Relaxed structures from a DFT study of a free-standing (101) film of 8 cation layers cut from polar orthorhombic (Pca21) HfO2; polar axis c, at +3% biaxial strain, bare

They can include metastable forms, forms that only their symmetry keeps from distorting, and reference structures, such as a clean host or a free molecule. Many lattices were held, and may come from another functional. Learned potentials proposed many of the starting structures, and made any amorphous part.

A film (16 Hf and 32 O atoms), relaxed in r2SCAN+rVV10:
48
Lattice="5.1651 0 0 0 7.4759 0 0 0 27.3" pbc="T T F"
O 4.927 3.14 6.987
O 2.437 6.009 7.145
O 2.494 1.875 7.317
Hf 1.456 0.228 7.638
Hf 1.037 4.483 7.586
O 5.111 6.181 7.663
Hf 3.89 2.477 8.615
O 0.151 1.108 8.94
O 2.541 4.139 8.919
Hf 3.727 5.857 9.163
O 2.43 7.414 9.333
O 5.158 4.156 9.368
O 2.756 2.204 10.568
O 4.984 6.601 10.603
Hf 1.163 0.598 10.9
Hf 1.538 3.853 10.933
O 2.824 5.42 11.054
O 0.194 2.286 11.333
O 2.601 0.288 12.365
O 0.343 4.688 12.405
Hf 4.081 6.05 12.539
Hf 3.803 1.976 12.669
O 2.478 3.459 12.812
O 0.064 0.262 12.864
O 2.687 5.818 14.081
O 5.032 2.707 14.17
Hf 1.236 4.138 14.33
Hf 1.53 0.03 14.366
O 2.901 1.459 14.574
O 0.067 5.819 14.67
O 2.77 3.829 15.668
O 0.27 0.745 15.839
Hf 4.095 2.243 16.086
Hf 3.786 5.486 16.126
O 2.44 6.983 16.274
O 0.127 3.898 16.513
O 2.577 1.936 17.604
Hf 1.206 0.235 17.657
O 4.878 6.337 17.756
O 2.665 5 18.053
O 5.123 1.856 18.164
Hf 1.299 3.581 18.435
O 2.364 7.376 19.272
Hf 3.572 1.523 19.479
Hf 3.936 5.864 19.454
O 5.082 4.28 19.667
O 2.362 2.947 20.035
O 4.652 0.031 20.313

A film (16 Hf and 32 O atoms), relaxed in r2SCAN+rVV10:
48
Lattice="5.1651 0 0 0 7.4759 0 0 0 26.8" pbc="T T F"
O 4.794 3.043 7.004
O 2.503 6.007 7.015
O 0.068 5.876 7.245
Hf 1.308 0.131 7.478
O 2.137 2.068 7.543
Hf 1.181 4.173 7.492
O 4.63 0.56 8.275
Hf 3.881 2.423 8.694
Hf 3.839 5.989 8.702
O 2.608 4.257 9.03
O 0.026 4.164 9.195
O 2.102 7.226 9.204
O 2.594 2.101 10.499
O 4.636 6.571 10.529
O 0.038 1.941 10.677
Hf 1.327 3.813 10.844
Hf 1.253 0.249 11.003
O 2.036 5.677 11.368
O 4.617 4.133 11.858
Hf 3.858 2.123 12.279
Hf 3.881 5.965 12.396
O 2.596 0.41 12.588
O 5.16 0.223 12.73
O 2.075 3.254 12.707
O 4.658 2.643 14.093
O 2.578 5.673 14.07
O 0.014 5.487 14.212
Hf 1.298 7.408 14.404
Hf 1.275 3.773 14.522
O 2.036 1.764 14.941
O 4.617 0.22 15.431
Hf 3.837 5.648 15.797
Hf 3.909 2.084 15.956
O 2.621 3.956 16.123
O 0.012 3.796 16.302
O 2.053 6.801 16.271
O 2.609 1.731 17.605
O 4.684 6.148 17.596
O 0.026 1.64 17.77
Hf 1.298 3.473 18.107
Hf 1.256 7.383 18.097
O 2.047 5.337 18.524
Hf 3.765 1.723 19.309
O 4.717 3.829 19.254
Hf 3.89 5.766 19.322
O 2.65 0.02 19.554
O 2.211 2.851 19.796
O 5.085 7.366 19.786

A film (16 Hf and 32 O atoms), relaxed in r2SCAN+rVV10:
48
Lattice="5.1651 0 0 0 7.4759 0 0 0 27.3" pbc="T T F"
O 4.926 3.122 6.991
O 2.434 5.995 7.152
O 2.491 1.862 7.317
Hf 1.453 0.217 7.639
Hf 1.032 4.468 7.59
O 5.109 6.167 7.663
Hf 3.886 2.461 8.619
O 0.151 1.095 8.943
O 2.536 4.123 8.921
Hf 3.721 5.843 9.161
O 2.432 7.409 9.332
O 5.152 4.141 9.37
O 2.758 2.193 10.573
O 4.979 6.585 10.603
Hf 1.16 0.58 10.901
Hf 1.536 3.839 10.934
O 2.812 5.415 11.051
O 0.196 2.269 11.337
O 2.597 0.276 12.367
O 0.337 4.672 12.406
Hf 4.074 6.034 12.539
Hf 3.799 1.963 12.67
O 2.484 3.457 12.812
O 0.058 0.245 12.864
O 2.683 5.809 14.084
O 5.033 2.688 14.171
Hf 1.233 4.124 14.331
Hf 1.524 0.019 14.369
O 2.893 1.453 14.573
O 0.064 5.804 14.672
O 2.766 3.819 15.67
O 0.261 0.727 15.842
Hf 4.09 2.231 16.087
Hf 3.782 5.476 16.127
O 2.439 6.977 16.277
O 0.122 3.885 16.514
O 2.57 1.927 17.606
Hf 1.2 0.222 17.66
O 4.876 6.32 17.758
O 2.655 4.992 18.055
O 5.116 1.843 18.162
Hf 1.291 3.57 18.436
O 2.36 7.367 19.275
Hf 3.566 1.515 19.481
Hf 3.929 5.853 19.455
O 5.067 4.261 19.666
O 2.351 2.934 20.038
O 4.65 0.02 20.309
